{"compound": "reaction 13 Al(CH3CH(CH2)CH3)3(g) + 3 TiCl4(g) → Ti3Al(s) + 12 Al(CH3CH(CH2)CH3)2Cl(g) + 15/2 CH3CH(CH3)CH3(g) + 15/2 CH3C(CH2)CH3(g)", "method": "optB88-vdW//rev-vdW-DF2", "remark": "this method missed its lab check, putting depositions too far uphill", "ΔE_rxn (electronic) [eV]": -0.43, "ΔG_rxn (200 °C, each gas at 1 bar) [eV]": -9.44, "ΔG_rxn (300 °C, each gas at 1 bar) [eV]": -11.24, "ΔG_rxn (400 °C, each gas at 1 bar) [eV]": -13.01}
{"compound": "AlN (wurtzite), B content 16.7% of cation sites", "system": "zero pressure, one Al40B8N48 SQS, single-domain state", "method": "r2SCAN+rVV10", "remark": "not checked against measurements", "elastic constant C11 [GPa]": 438, "elastic constant C12 [GPa]": 148, "elastic constant C13 [GPa]": 120, "elastic constant C33 [GPa]": 404, "elastic constant C44 [GPa]": 133}
{"compound": "antiparallel 2L HfS2 at the AbC AcB → AbC BaC sliding midpoint", "system": "vertical pressure P_z = 8 GPa, site labels in bottom-up order, uppercase anions", "method": "rev-vdW-DF2", "remark": "not checked against measurements; sensitive to the choice of valence shells", "energy (enthalpy) change on going from AbC AcB to this stacking [meV per unit cell]": 54.37, "vertical separation between the closest atomic planes of neighboring layers [Å]": 2.563}
{"compound": "Nb5Pd4As4", "space_group": "I4/m", "system": "r2SCAN structure", "method": "LAK + Boltzmann transport with a constant mean free path", "remark": "the same calculation in r2SCAN missed its lab check", "ordinary Hall coefficient R_0 at 295 K in a weak field parallel to a (negative for electron-like carriers) [×10⁻¹⁰ m³/C]": 2.33, "R_H (ordinary, B → 0, B ∥ c, T = 295 K, negative if electron-like) [×10⁻¹⁰ m³/C]": 9.37, "direction-averaged ordinary low-field Hall coefficient R_H at 295 K (negative for electrons) [×10⁻¹⁰ m³/C]": 4.67}
{"compound": "an adlayer of atomic I on Si/Ti-terminated Ti5Si3(0001)", "system": "1.44 nm² cell", "method": "r2SCAN+rVV10//rev-vdW-DF2", "remark": "not checked against measurements; run without spin, with rev-vdW-DF2's change with spin added; the program warned about an electronic state", "mean formation energy per adsorbate at 0.7 per nm², against I2(g) [eV]": -3.14, "mean formation energy per adsorbate at 1.4 per nm², against I2(g) [eV]": -3.16, "mean formation energy per adsorbate at 3.5 per nm², against I2(g) [eV]": -2.41, "mean formation energy per adsorbate at 5.6 per nm², against I2(g) [eV]": -1.91, "mean formation energy per adsorbate at 6.9 per nm², against I2(g) [eV]": -1.67}
{"compound": "Cu interstitial in a-Nb2O5", "system": "total charge +2, sample mean over the set of cells", "method": "r2SCAN meta-GGA", "remark": "a learned potential made the glass", "q_Bader(Cu) at the migration saddle [e]": 1.17, "N↑ − N↓ at the saddle point of migration [μB]": 1, "Cu nearest-neighbor distance at the top of the migration barrier [Å]": 1.90, "host strain energy at the saddle point of the hop [eV]": 2.00}
{"compound": "ZrO2 in the amorphous state", "system": "reaction Zr-O + H2 → Zr-H + H-O of one molecule with one Zr-O bond, for one 2.07 Å Zr–O bond chosen for its low-energy transition state, attacked Zr coordinated by 6 O, leaving O by 3 Zr, Zr–O–Zr angles 126° and 129° to that bond", "method": "transition-state theory on r2SCAN+rVV10", "remark": "not checked against measurements; a learned potential made the glass; other bonds change too; the attacked bond doesn't fully break; a higher saddle may lie on the way; no tunnelling or back reaction", "log10 of the pre-exponential factor in s⁻¹ at 25 °C, including the zero-point contribution": 13.9, "log10 of the pre-exponential factor in s⁻¹ at 400 °C, including the zero-point contribution": 13.2, "log10 of the pre-exponential factor in s⁻¹ at 900 °C, including the zero-point contribution": 12.9}
{"compound": "rutile tin(IV) oxide", "system": "iron dopant on a tin site, charge 0, spin 2, about D2h symmetry, nucleus: Sn with 6 O at 2.05 to 2.12 Å, 3.7 Å from the atom with the most spin, mean of 4 alike", "method": "HSE06 hybrid DFT", "remark": "the isotropic part lacks core polarization", "tin-119 hyperfine tensor eigenvalue with the smallest absolute value [MHz]": -25.7, "¹¹⁹Sn hyperfine A-tensor eigenvalue with the second-largest absolute value [MHz]": -26.0, "principal ¹¹⁹Sn hyperfine coupling constant of largest magnitude [MHz]": -28.4}